* tetragonal Pd-Cu-Ag compound Pd5CuAg4 in P4/mmm: r2SCAN ⟨q_Bader⟩(Pd) -0.16 e, ⟨q_Bader⟩(Cu) 0.27 e, ⟨q_Bader⟩(Ag) 0.13 e